DFT results

[HSE06 hybrid DFT] rhombohedral CuInC2O6 in No. 148, P = 4.5 GPa: theoretical band gap E_g = 2.1 eV
[rev-vdW-DF2] rhombohedral Sn6SiC3 in No. 160: formation energy = 0.4 eV per atom